DFT results

r2SCAN predicts that a-Ga2O3:O_i (charge 0, as a peroxide ion, with O bonded to Ga at 1.93 Å, Ga at 1.95 Å, and O bonded to Ga at 1.93 Å) (remark: a learned potential made the glass) has a bond distance R_O–O of 1.498 Å, a harmonic wavenumber of the highest localised defect vibration (host immobilised) of 852 1/cm and an average Bader effective charge of the O in question of -0.71 e.
r2SCAN gives an interstitial O2 molecule in amorphous In-Ga-Zn oxide (In:Ga:Zn = 2:1:3) (charge -2, as a peroxide ion, with O bonded to Zn at 1.96 Å, In at 2.15 Å, In at 2.59 Å, and O bonded to Zn at 2.05 Å, In at 2.24 Å) (remark: a learned potential made the glass) a bond distance R_O–O of 1.479 Å, a harmonic wavenumber of the highest localised defect vibration (host immobilised) of 861 1/cm and an average Bader effective charge of the O in question of -0.71 e.
r2SCAN gives interstitial O in a-InGaZnO4 cooled at a rate of 3 K ps⁻¹ (charge 0, as a peroxide ion, with O bonded to Zn at 2.05 Å, In at 2.24 Å, In at 2.26 Å, and O bonded to In at 2.13 Å, In at 2.17 Å) (remark: a learned potential made the glass) a bond distance R_O–O of 1.465 Å, a harmonic wavenumber of the highest localised defect vibration (host immobilised) of 927 1/cm and an average Bader effective charge of the O in question of -0.71 e.
r2SCAN predicts that an interstitial O2 molecule in amorphous In-Ga oxide (In:Ga = 1:1) (charge -2, as a peroxide ion, with O bonded to Ga at 2.00 Å, In at 2.19 Å, and O bonded to In at 2.22 Å, In at 2.34 Å, In at 2.40 Å) (remark: a learned potential made the glass) has a bond distance R_O–O of 1.462 Å, a harmonic wavenumber of the highest localised defect vibration (host immobilised) of 921 1/cm and an average Bader effective charge of the O in question of -0.71 e.
r2SCAN gives an O2 molecule at an interstitial site in amorphous InGaZnO with an In:Ga:Zn ratio of 2:1:2 (charge 0, as a triplet O2 molecule, with O bonded to Zn at 2.35 Å, and O bonded to In at 2.56 Å) (remark: a learned potential made the glass) a bond distance R_O–O of 1.221 Å, a harmonic wavenumber of the highest localised defect vibration (host immobilised) of 1446 1/cm and an average Bader effective charge of the O in question of -0.11 e.
r2SCAN gives STHs (O-O peroxide defect, q = +2) in a-In-Zn-O (In/Zn = 1/2) (charge +2, as a peroxide ion, with O bonded to Zn at 1.93 Å, In at 2.17 Å, Zn at 2.29 Å, and O bonded to Zn at 2.05 Å, In at 2.29 Å) (remark: a learned potential made the glass; the holes would rather be in the valence band) a bond distance R_O–O of 1.499 Å, a harmonic wavenumber of the highest localised defect vibration (host immobilised) of 812 1/cm and an average Bader effective charge of the O in question of -0.70 e.
r2SCAN gives an interstitial O2 molecule in amorphous In-Ga-Zn oxide (In:Ga:Zn = 4:2:3) (charge -1, as a superoxide ion, with O bonded to In at 2.40 Å, and O bonded to Ga at 2.03 Å, In at 2.60 Å) (remark: a learned potential made the glass) a bond distance R_O–O of 1.317 Å, a harmonic wavenumber of the highest localised defect vibration (host immobilised) of 1206 1/cm and an average Bader effective charge of the O in question of -0.40 e.
r2SCAN gives an interstitial O2 molecule in amorphous In-Ga-Zn oxide (In:Ga:Zn = 1:1:4) (charge -2, as a peroxide ion, with O bonded to Ga at 2.06 Å, In at 2.29 Å, and O bonded to Zn at 1.96 Å, Zn at 2.00 Å) (remark: a learned potential made the glass) a bond distance R_O–O of 1.476 Å, a harmonic wavenumber of the highest localised defect vibration (host immobilised) of 864 1/cm and an average Bader effective charge of the O in question of -0.71 e.
r2SCAN predicts that O at an interstitial site in amorphous In-Ga oxide (In:Ga = 1:2 at. ratio) (charge 0, as a peroxide ion, with O bonded to Ga at 1.95 Å, In at 2.20 Å, and O bonded to Ga at 2.02 Å, In at 2.17 Å) (remark: a learned potential made the glass) has a bond distance R_O–O of 1.478 Å, a harmonic wavenumber of the highest localised defect vibration (host immobilised) of 885 1/cm and an average Bader effective charge of the O in question of -0.70 e.
r2SCAN predicts that an O2 molecule at an interstitial site in amorphous InGaZnO with an In:Ga:Zn ratio of 3:1:1 (charge q = 0, triplet-state O2, no bonds from either O to metal cations) (remark: a learned potential made the glass) has a bond distance R_O–O of 1.213 Å, a harmonic wavenumber of the highest localised defect vibration (host immobilised) of 1515 1/cm and an average Bader effective charge of the O in question of -0.06 e.
r2SCAN gives an O2 molecule at an interstitial site in amorphous InGaZnO with an In:Ga:Zn ratio of 5:1:6 (charge -1, as a superoxide ion, with O bonded to Zn at 2.01 Å, and O bonded to In at 2.34 Å) (remark: a learned potential made the glass) a bond distance R_O–O of 1.324 Å, a harmonic wavenumber of the highest localised defect vibration (host immobilised) of 1175 1/cm and an average Bader effective charge of the O in question of -0.42 e.
r2SCAN gives an interstitial O2 molecule in a-GaZnO with Ga:Zn = 1:5 (charge 0, as a triplet O2 molecule, with O bonded to no metal, and O bonded to Zn at 2.47 Å) (remark: a learned potential made the glass) a bond distance R_O–O of 1.228 Å, a harmonic wavenumber of the highest localised defect vibration (host immobilised) of 1402 1/cm and an average Bader effective charge of the O in question of -0.13 e.
r2SCAN gives STHs (O-O peroxide defect, q = +2) in a-In-Zn-O (In/Zn = 1/5) (charge +2, as a peroxide ion, with O bonded to Zn at 2.06 Å, In at 2.24 Å, Zn at 2.34 Å, and O bonded to Zn at 2.05 Å, Zn at 2.07 Å, Zn at 2.09 Å) (remark: a learned potential made the glass; the holes would rather be in the valence band) a bond distance R_O–O of 1.495 Å, a harmonic wavenumber of the highest localised defect vibration (host immobilised) of 858 1/cm and an average Bader effective charge of the O in question of -0.71 e.
r2SCAN gives an interstitial O2 molecule in a-InGaO with In:Ga = 3:1 (charge -2, as a peroxide ion, with O bonded to Ga at 1.91 Å, In at 2.41 Å, and O bonded to In at 2.21 Å, In at 2.24 Å) (remark: a learned potential made the glass) a bond distance R_O–O of 1.487 Å, a harmonic wavenumber of the highest localised defect vibration (host immobilised) of 864 1/cm and an average Bader effective charge of the O in question of -0.71 e.
r2SCAN predicts that an O2 molecule at an interstitial site in amorphous InGaZnO with an In:Ga:Zn ratio of 3:2:1 (charge q = 0, triplet-state O2, no bonds from either O to metal cations) (remark: a learned potential made the glass) has a bond distance R_O–O of 1.214 Å, a harmonic wavenumber of the highest localised defect vibration (host immobilised) of 1504 1/cm and an average Bader effective charge of the O in question of -0.08 e.
r2SCAN predicts that interstitial O in amorphous In-Ga-Zn oxide (In:Ga:Zn = 4:1:1) (charge 0, as a peroxide ion, with O bonded to In at 2.15 Å, In at 2.37 Å, and O bonded to In at 2.15 Å, In at 2.28 Å, In at 2.38 Å) (remark: a learned potential made the glass) has a bond distance R_O–O of 1.490 Å, a harmonic wavenumber of the highest localised defect vibration (host immobilised) of 849 1/cm and an average Bader effective charge of the O in question of -0.72 e.
r2SCAN gives O at an interstitial site in amorphous Ga-Zn oxide (Ga:Zn = 5:1 at. ratio) (charge 0, as a peroxide ion, with O bonded to Ga at 1.82 Å, and O bonded to Zn at 1.92 Å, Ga at 1.92 Å) (remark: a learned potential made the glass) a bond distance R_O–O of 1.481 Å, a harmonic wavenumber of the highest localised defect vibration (host immobilised) of 901 1/cm and an average Bader effective charge of the O in question of -0.70 e.
r2SCAN gives an interstitial O2 molecule in a-GaZnO with Ga:Zn = 1:1 (charge -1, as a superoxide ion, with O bonded to Zn at 2.21 Å, and O bonded to Ga at 2.05 Å, Zn at 2.21 Å) (remark: a learned potential made the glass) a bond distance R_O–O of 1.325 Å, a harmonic wavenumber of the highest localised defect vibration (host immobilised) of 1169 1/cm and an average Bader effective charge of the O in question of -0.40 e.
r2SCAN gives STHs (O-O peroxide defect, q = +2) in a-In-Ga-O (In/Ga = 1/5) (charge +2, as a peroxide ion, with O bonded to Ga at 2.01 Å, Ga at 2.01 Å, and O bonded to Ga at 1.95 Å, Ga at 1.98 Å) (remark: a learned potential made the glass; the holes would rather be in the valence band) a bond distance R_O–O of 1.489 Å, a harmonic wavenumber of the highest localised defect vibration (host immobilised) of 838 1/cm and an average Bader effective charge of the O in question of -0.70 e.
r2SCAN gives interstitial O in a non-crystalline In-Ga-Zn mixed oxide (In:Ga:Zn = 1:2:1 by moles of metal) (charge 0, as a peroxide ion, with O bonded to Ga at 1.87 Å, Zn at 2.22 Å, and O bonded to Zn at 1.96 Å, In at 2.15 Å) (remark: a learned potential made the glass) a bond distance R_O–O of 1.482 Å, a harmonic wavenumber of the highest localised defect vibration (host immobilised) of 882 1/cm and an average Bader effective charge of the O in question of -0.71 e.
r2SCAN gives an O2 molecule at an interstitial site in amorphous InGaZnO with an In:Ga:Zn ratio of 10:1:1 (charge -2, as a peroxide ion, with O bonded to In at 2.20 Å, In at 2.23 Å, In at 2.63 Å, and O bonded to Zn at 1.99 Å, In at 2.33 Å) (remark: a learned potential made the glass) a bond distance R_O–O of 1.464 Å, a harmonic wavenumber of the highest localised defect vibration (host immobilised) of 883 1/cm and an average Bader effective charge of the O in question of -0.70 e.